Calculated properties

| Compound | Space group | Theory | Bulk modulus [GPa] |
|---|---|---|---|
| Mg2Co2Si3 | C2/m | PET-OMat-S (machine-learned potential) | 107 |